Calculated properties

At the PBEsol level, gold iron iodide (AuFeI4) [I-4, tetragonal] (in the AgFeI4 lattice) (remark: without LO-TO splitting) shows a maximum zone-center phonon frequency (no LO-TO splitting) of 227 cm-1.
At the HISS level, TaNbNi intermetallic [P4/nmm, tetragonal] shows a calculated electronic band gap of 0.00 eV.
According to HSE06, Mg3Ir2RuIn3 [P-62m] has a density of states N(E) averaged over approximately E_F ± 0.2 eV of 0.384 states/eV per atom.
At the rev-vdW-DF2 level, Hf2Sn2Te3S5 [P1] (remark: doubtful: it includes the strain energy of another functional's geometry) shows an alloy formation enthalpy from the C2/m parent compounds HfSnS4 and HfSnTe4 of -16.02 meV atom⁻¹.
At the r2SCAN level, Sr2SnO2SeS [Cm, monoclinic] (under biaxial strain of +1% in the (100) plane) shows a maximum distance from Sn to its first-shell neighbors of 1.983 Å and a strain component in the direction normal to (100) of -0.663 %.
According to r2SCAN, KSnSeS2 [P1] has a harmonic mean of the directional hole effective masses of 1.688 m0, a largest normal-mode wavenumber at the simulation cell's Brillouin-zone center of 458.6 cm-1 and an alloy formation enthalpy from the P-1 parent compounds KSnS3 and KSnSe3 of 10.22 meV atom⁻¹.
According to HSE06, Ta2NbGa2 intermetallic [P4/mbm, tetragonal] (remark: without LO-TO splitting) has a maximum zone-center phonon frequency (no LO-TO splitting) of 309 cm-1.
At the PBEsol level, TaRh [Cmcm] shows an average volume per atom of 15.8 Å³ per atom.
At the DD-r2SCANH level, indium gallium aluminum phosphide (InGa2AlP4) [P-42m, tetragonal] (+1% biaxial strain parallel to (001), zero out-of-plane strain) shows a calculated minimum direct band gap of 2.153 eV.
According to r2SCAN, KTlSr2Br6 [R3] has a lowest zone-centre optic mode frequency (negative when imaginary) of 36.60 cm-1.
At the PBEsol+D3(BJ)-ATM+SOC level, AlGa3P2AsSb [Pmm2, orthorhombic] (remark: doubtful) shows a conduction-band effective mass of 0.16 m0.
At the HISS+SOC level, Cd3InGa2Sb3S3 [Cm, monoclinic] shows a conduction-band effective mass of 0.14 m0.
At the r2SCAN level, barium cadmium titanium selenide (BaCdTiSe4) [P4/nbm, tetragonal] (remark: doubtful) shows a conduction-band effective mass of 1.55 m0.
At the HSE06 level, magnesium cadmium zinc sulfide (MgCd2Zn3S6) [P3m1, trigonal] shows a calculated minimum direct band gap of 2.578 eV and a harmonic mean of the directional hole effective masses of 0.624 m0.
At the HSE06 level, SnGeO4 [Cmmm, orthorhombic] (+3% biaxial strain parallel to (001), zero out-of-plane strain) shows a calculated minimum direct band gap of 2.317 eV.
At the PBEsol level, Mg2ScPd2 intermetallic [C2/m, monoclinic] (uniaxial strain ∥ [001]: +0.8%) shows a lowest zone-centre optic mode frequency (negative when imaginary) of 83.60 cm-1.